{"compound": "cubic LiNbOsSn intermetallic", "space_group": "F-43m", "method": "r2SCAN meta-GGA", "maximum zone-centre vibrational frequency of the computational cell [cm⁻¹]": 411.6}
{"compound": "orthorhombic Ir5Pt intermetallic", "space_group": "Cmmm", "system": "-1% (001) biaxial strain", "method": "r2SCAN+SOC", "N(E) within ~0.2 eV of EF [states/eV per atom]": 0.949}
{"compound": "monoclinic Br1 Cl2 Ga1", "space_group": "C2/m", "system": "under 1.5 GPa pressure", "method": "rVV10", "remark": "without LO-TO splitting", "maximum zone-center phonon frequency (no LO-TO splitting) [cm⁻¹]": 411}
{"compound": "tetragonal Ti2TaPb intermetallic", "space_group": "P4/mmm", "method": "TM", "ΔHf [eV/atom]": -0.11}